Simulation summary

According to r2SCAN meta-GGA, BaUO4 (space group Pbcm) has a stiffness matrix element C44 of 40.6 GPa, a stiffness matrix element C55 of 43.3 GPa and a stiffness matrix element C66 of 21.7 GPa.
According to r2SCAN+U, Ca2MoO4F (space group C2/m) has a stiffness matrix element C44 of 58.6 GPa, a stiffness matrix element C55 of 94.0 GPa, a stiffness matrix element C66 of 80.2 GPa, a stiffness matrix element C15 of 28.5 GPa, a stiffness matrix element C25 of 30.4 GPa and a stiffness matrix element C35 of 24.7 GPa.
At the r2SCAN meta-GGA level, orthorhombic Gd₂RbF₇ (space group Cmmm, #65) shows a stiffness matrix element C11 of 136 GPa, a stiffness matrix element C12 of 36.9 GPa, a stiffness matrix element C13 of 12.5 GPa, a stiffness matrix element C22 of 88.5 GPa, a stiffness matrix element C23 of 11.6 GPa and a stiffness matrix element C33 of 153 GPa.
According to r2SCAN meta-GGA, monoclinic MgCuBaF₇ (space group P2₁/c, #14) has a stiffness matrix element C11 of 93.8 GPa, a stiffness matrix element C12 of 50.6 GPa, a stiffness matrix element C13 of 45.2 GPa, a stiffness matrix element C22 of 106 GPa, a stiffness matrix element C23 of 41.6 GPa and a stiffness matrix element C33 of 130 GPa.
At the r2SCAN+rVV10 level, C12H8CoN4 (space group C2/c) shows a stiffness matrix element C11 of 212 GPa, a stiffness matrix element C12 of 8.4 GPa, a stiffness matrix element C13 of 7.6 GPa, a stiffness matrix element C22 of 9.2 GPa, a stiffness matrix element C23 of 8.3 GPa and a stiffness matrix element C33 of 25.8 GPa.
At the r2SCAN+U level, CsMn4O8 (space group C2/m) shows a stiffness matrix element C44 of 4.7 GPa, a stiffness matrix element C55 of 5.1 GPa, a stiffness matrix element C66 of 69.7 GPa, a stiffness matrix element C15 of 1.8 GPa, a stiffness matrix element C25 of -1.0 GPa and a stiffness matrix element C35 of 1.7 GPa.
According to r2SCAN meta-GGA, orthorhombic RuHfSi (space group Ima2, #46) has a stiffness matrix element C11 of 321 GPa, a stiffness matrix element C12 of 146 GPa, a stiffness matrix element C13 of 154 GPa, a stiffness matrix element C22 of 375 GPa, a stiffness matrix element C23 of 132 GPa and a stiffness matrix element C33 of 375 GPa.
At the r2SCAN meta-GGA level, monoclinic PdCuP₂O₇ (space group C2/c, #15) shows a stiffness matrix element C44 of 75.0 GPa, a stiffness matrix element C55 of 46.7 GPa, a stiffness matrix element C66 of 44.4 GPa, a stiffness matrix element C15 of -9.9 GPa, a stiffness matrix element C25 of 19.1 GPa and a stiffness matrix element C35 of 19.6 GPa.
According to r2SCAN meta-GGA, tetragonal Pt₂IrFe₅ (space group I4/mmm, #139) has a stiffness matrix element C11 of 322 GPa, a stiffness matrix element C12 of 125 GPa, a stiffness matrix element C13 of 196 GPa, a stiffness matrix element C33 of 225 GPa, a stiffness matrix element C44 of 91.1 GPa and a stiffness matrix element C66 of 64.2 GPa.
At the r2SCAN meta-GGA level, tetragonal Ru₂Ti₃ (space group P4/mmm, #123) shows a stiffness matrix element C11 of 385 GPa, a stiffness matrix element C12 of 102 GPa, a stiffness matrix element C13 of 110 GPa, a stiffness matrix element C33 of 308 GPa, a stiffness matrix element C44 of 88.0 GPa and a stiffness matrix element C66 of 73.7 GPa.
At the r2SCAN meta-GGA level, tetragonal AlTaIr₂ (space group I4/mmm, #139) shows a stiffness matrix element C11 of 369 GPa, a stiffness matrix element C12 of 252 GPa, a stiffness matrix element C13 of 194 GPa, a stiffness matrix element C33 of 457 GPa, a stiffness matrix element C44 of 99.3 GPa and a stiffness matrix element C66 of 211 GPa.
At the r2SCAN meta-GGA level, monoclinic In₂AgSr₈ (space group C2/m, #12) shows a stiffness matrix element C46 of 2.6 GPa.
At the r2SCAN+rVV10 level, orthorhombic CuLaBaSeS₂ (space group Cmcm, #63) (remark: elastically unstable) shows a stiffness matrix element C11 of 111 GPa, a stiffness matrix element C12 of 36.5 GPa, a stiffness matrix element C13 of 19.9 GPa, a stiffness matrix element C22 of 62.4 GPa, a stiffness matrix element C23 of 28.6 GPa and a stiffness matrix element C33 of 91.7 GPa.
At the r2SCAN meta-GGA level, monoclinic In₃Rh₂La₃ (space group C2/m, #12) shows a stiffness matrix element C46 of -1.3 GPa.
At the r2SCAN meta-GGA level, tetragonal Pt₄PdMnAs (space group P4/mmm, #123) shows a stiffness matrix element C11 of 281 GPa, a stiffness matrix element C12 of 182 GPa, a stiffness matrix element C13 of 155 GPa, a stiffness matrix element C33 of 264 GPa, a stiffness matrix element C44 of 72.0 GPa and a stiffness matrix element C66 of 115 GPa.
At the r2SCAN meta-GGA level, tetragonal Al₄RhNi₃ (space group P4/mmm, #123) shows a stiffness matrix element C11 of 271 GPa, a stiffness matrix element C12 of 144 GPa, a stiffness matrix element C13 of 146 GPa, a stiffness matrix element C33 of 263 GPa, a stiffness matrix element C44 of 131 GPa and a stiffness matrix element C66 of 129 GPa.
According to r2SCAN meta-GGA, tetragonal Pt₂LaGeSi (space group P4/nmm, #129) has a stiffness matrix element C11 of 218 GPa, a stiffness matrix element C12 of 84.8 GPa, a stiffness matrix element C13 of 125 GPa, a stiffness matrix element C33 of 202 GPa, a stiffness matrix element C44 of 63.5 GPa and a stiffness matrix element C66 of 25.4 GPa.
According to r2SCAN meta-GGA, tetragonal Au₂Ta₃ (space group I4/mmm, #139) has a stiffness matrix element C11 of 274 GPa, a stiffness matrix element C12 of 206 GPa, a stiffness matrix element C13 of 161 GPa, a stiffness matrix element C33 of 298 GPa, a stiffness matrix element C44 of 86.9 GPa and a stiffness matrix element C66 of 127 GPa.
At the r2SCAN meta-GGA level, orthorhombic AuMg₄Ba (space group Pmma, #51) shows a stiffness matrix element C44 of 23.0 GPa, a stiffness matrix element C55 of 14.1 GPa and a stiffness matrix element C66 of 31.7 GPa.
At the r2SCAN meta-GGA level, tetragonal CuAg₂PS₄ (space group I-4, #82) shows a stiffness matrix element C11 of 89.7 GPa, a stiffness matrix element C12 of 63.4 GPa, a stiffness matrix element C13 of 57.3 GPa, a stiffness matrix element C33 of 73.6 GPa, a stiffness matrix element C44 of 11.8 GPa and a stiffness matrix element C66 of 22.8 GPa.
At the r2SCAN meta-GGA level, tetragonal CoMoHf₂ (space group P4/mmm, #123) shows a stiffness matrix element C11 of 234 GPa, a stiffness matrix element C12 of 135 GPa, a stiffness matrix element C13 of 98.8 GPa, a stiffness matrix element C33 of 265 GPa, a stiffness matrix element C44 of 65.0 GPa and a stiffness matrix element C66 of 71.0 GPa.
According to r2SCAN meta-GGA, CaNiIn (space group C2/m) has a stiffness matrix element C44 of 38.0 GPa, a stiffness matrix element C55 of 23.3 GPa, a stiffness matrix element C66 of 46.3 GPa, a stiffness matrix element C15 of 9.1 GPa, a stiffness matrix element C25 of 8.3 GPa and a stiffness matrix element C35 of -9.8 GPa.
According to r2SCAN meta-GGA, HfZrCu4Al2 (space group P-6m2) has a stiffness matrix element C11 of 251 GPa, a stiffness matrix element C12 of 94.3 GPa, a stiffness matrix element C13 of 85.4 GPa, a stiffness matrix element C33 of 250 GPa and a stiffness matrix element C44 of 76.7 GPa.
At the r2SCAN meta-GGA level, orthorhombic AlZr₃O (space group Cmcm, #63) shows a stiffness matrix element C11 of 219 GPa, a stiffness matrix element C12 of 120 GPa, a stiffness matrix element C13 of 105 GPa, a stiffness matrix element C22 of 215 GPa, a stiffness matrix element C23 of 92.9 GPa and a stiffness matrix element C33 of 250 GPa.